Computed values

Calculations on Ti3Ru [Immm] with BEEF-vdW yield a formation energy per atom of -0.40 eV atom⁻¹.
Calculations on K2CdSiS4 [C2] with HSE06 hybrid DFT yield a lowest optical-branch frequency at the BZ center (negative for an imaginary mode) of 59.48 1/cm.
With HSE06 hybrid DFT, we obtain for MgCd2Be2Te5 [I-4m2] (+2.25% shear strain between [001] and [110]) a calculated minimum direct band gap of 2.442 eV.
Calculations on SrPb2Bi [P4/mmm] (+1.6% biaxial strain in the (110) plane) with r2SCAN meta-GGA yield a ⟨v_F⟩ of 6.433 10⁵ m/s, a ΔE vs. the undeformed cell of 3.872 meV per atom and an average in-plane normal stress (+ tensile, − compressive) of 1.180 GPa.
With PBE0, we obtain for LaInOSe2 [Aem2] a cell volume per atom of 23.1 A^3/atom.
With r2SCAN meta-GGA, we obtain for ordered BeSe0.4Te0.6 [I-4m2] a lattice constant a of 3.871 Å, a cell parameter along the c axis of 27.20 Å, a density ρ of 4.771 g/cm^3 and an average nearest-neighbor distance ⟨d_NN⟩ of 2.354 Å.
Calculations on TaWTi2C4 [R3m] with HSE06 hybrid DFT yield a calculated electronic band gap of 0.00 eV.
With HSE12+SOC, we obtain for Nb2WCN2 [Amm2] a DOS near E_F (about ±0.2 eV) of 0.048 states/eV per atom.
Calculations on LaNi3Cu2 [P6/mmm] (+2.4% biaxial strain in the (0001) plane, other dimensions held) with optB88-vdW yield a DOS near E_F (about ±0.2 eV) of 0.617 states/eV per atom, a ΔE vs. the undeformed cell of 13.15 meV per atom and an average in-plane normal stress (+ tensile, − compressive) of 5.854 GPa.
With DFT (PBEsol), we obtain for Zn3In2O6 [R3m] (+3% biaxial strain in the (0001) plane) a ΔE vs. the undeformed cell of 18.22 meV per atom and an average in-plane normal stress (+ tensile, − compressive) of 7.180 GPa.
Calculations on HfGe [Fm-3m] with DFT (PBEsol) (remark: doubtful: two programs disagree under PBEsol) yield an electron-phonon interaction constant lambda of 0.242.
Calculations on HfSiCSn [P3m1] (on the lattice of GeSiCSn) with HISS (remark: without LO-TO splitting) yield an ω_max(Γ) of 669 1/cm.
Calculations on ordered Mg0.25Cd0.5Hg0.25Se [I-42m] (+2.4% biaxial strain in the (001) plane, other dimensions held) with GLLB-SC yield a calculated minimum direct band gap of 1.445 eV.
Calculations on Ni3Co2Cu [P-3m1] with PET-OMat-S (machine-learned potential) yield a lowest optical-branch frequency at the BZ center (negative for an imaginary mode) of 28.30 1/cm.
With mBEEF, we obtain for Sc2Mn3Ir [R-3m] (remark: doubtful) a magnetic moment per atom of 0.71 μB/atom.
With r2SCANh+SOC, we obtain for TiSnO4 [I-4m2] a calculated minimum direct band gap of 4.005 eV.
Calculations on GaAl2N2As [I-4m2] with PET-OMat-S (machine-learned potential) yield a Hill shear modulus of 53.76 GPa, a Young's modulus (Voigt–Reuss–Hill average) of 140.2 GPa, an elastic stiffness c11 of 162.1 GPa, an elastic stiffness c12 of 101.1 GPa, an elastic stiffness c13 of 91.46 GPa and an elastic stiffness c33 of 179.0 GPa.
Calculations on Ba3SnTe4 [Pm-3m] with DFT (PBEsol) yield a density ρ of 5.444 g/cm^3, an average nearest-neighbor distance ⟨d_NN⟩ of 3.411 Å, a lattice constant a of 6.822 Å, an average distance d_avg from Sn to the 6 nearest atoms of 3.411 Å and an average distance d_avg from Ba to the 6 nearest atoms of 3.411 Å.
With HSE06 hybrid DFT, we obtain for KCe2FeO6 [R-3] (remark: doubtful: the run may have ended in a false, metastable or unconverged electronic or spin state) a largest local spin magnetic moment μ_spin of 1.051 μ_B.
With r2SCAN meta-GGA, we obtain for zinc-blende CdS [F-43m] (+3% biaxial strain in the (111) plane) a ΔE vs. the undeformed cell of 13.15 meV per atom and an average in-plane normal stress (+ tensile, − compressive) of 2.874 GPa.
With PET-MAD-S 1.6+D3(BJ) (machine-learned potential), we obtain for FrLuTe2 [P63/mmc] a Hill shear modulus of 18.25 GPa, a Young's modulus (Voigt–Reuss–Hill average) of 45.42 GPa, an elastic stiffness c11 of 53.07 GPa, an elastic stiffness c12 of 14.93 GPa, an elastic stiffness c13 of 18.08 GPa and an elastic stiffness c33 of 59.19 GPa.
With DFT (PBEsol), we obtain for AlHfZn [I4mm] a formation energy per atom of -0.23 eV atom⁻¹.
Calculations on FeMn2CoAl2 [I4/mmm] with WC yield a DOS near E_F (about ±0.4 eV) of 1.014 states/eV per atom, a spin polarization near E_F of -35.37 % and a largest local spin magnetic moment μ_spin of 2.683 μ_B.
Calculations on ScTiCo2 [Cmmm] with PBEsol+DMFT yield a calculated electronic band gap of 0.00 eV.
Calculations on SrNiZnAl2 [I4mm] with DFT (PBEsol) yield a cell volume per atom of 18.8 A^3/atom.
With TM, we obtain for PdAgN2 [R-3m] a DOS near E_F (about ±0.2 eV) of 0.889 states/eV per atom and a ⟨v_F⟩ of 2.422 10⁵ m/s.
Calculations on NbGa3 [I4/mmm] (+0.8% uniaxial strain along [001]) with DFT-LDA yield a DOS near E_F (about ±0.2 eV) of 0.170 states/eV per atom and a ⟨v_F⟩ of 3.424 10⁵ m/s.
With optB88-vdW, we obtain for ordered Mg0.5Cd0.5Pd [Fm-3m] (on the lattice of MgPd2Cu) a DOS near E_F (about ±0.2 eV) of 0.374 states/eV per atom and a ⟨v_F⟩ of 8.269 10⁵ m/s.
With PET-OMAD-S (machine-learned potential), we obtain for Ta5Mo2 [I4/mmm] a Hill shear modulus of 44.52 GPa, a Young's modulus (Voigt–Reuss–Hill average) of 124.2 GPa, an elastic stiffness c11 of 273.5 GPa, an elastic stiffness c12 of 164.0 GPa, an elastic stiffness c13 of 154.0 GPa and an elastic stiffness c33 of 271.6 GPa.
Calculations on SnSi4C5 [Imm2] with PET-OMat-S (machine-learned potential) (remark: without LO-TO splitting) yield an ω_max(Γ) of 845 1/cm.
With PET-OMat-S (machine-learned potential), we obtain for In3Al2PSb4 [R3m] (+3% biaxial strain in the (0001) plane, other dimensions held) a lowest optical-branch frequency at the BZ center (negative for an imaginary mode) of 26.32 1/cm.
With DFT (PBEsol), we obtain for SrAgPO4 [I-4] (on the lattice of CaAgPO4) (remark: without LO-TO splitting) an ω_max(Γ) of 1021 1/cm.